Simulation summary

TiGeO4 (Cmmm); r²SCAN; total magnetic moment per atom 0.00 μ_B/atom
La2FeCrO6 (P21/c); r²SCAN+U; total magnetic moment per atom 0.00 μ_B/atom
ilmenite-type CuVO3 (R-3); r²SCAN; total magnetic moment per atom 0.00 μ_B/atom
Cu2Te (#12); r²SCAN+rVV10; total magnetic moment per atom 0.00 μ_B/atom
ScNbNi2Sn2 (#122); r²SCAN+rVV10; total magnetic moment per atom 0.00 μ_B/atom
Dy2O2(CN2) (P-3m1); r²SCAN (remark: 4f moments left out); total magnetic moment per atom 0.00 μ_B/atom
PdCr2O6 (P42/mnm); r²SCAN+U; total magnetic moment per atom 0.44 μ_B/atom
Hf3IrN (#63); r²SCAN; total magnetic moment per atom 0.00 μ_B/atom